Within hybrid DFT (HSE06), monoclinic Na2CaCeBr8 in P2/m is found to have a theoretical E_g of 1.8 eV. trigonal LiAc3B2O8 in P-3m1 was studied in hybrid DFT (HSE06), where its theoretical E_g equals 5.9 eV. monoclinic MgGaSn4 in P2_1/c was studied in hybrid DFT (HSE06), where its theoretical E_g equals 0.0 eV. monoclinic BaBON in P2_1/c was studied in hybrid DFT (HSE06), where its theoretical E_g equals 4.1 eV.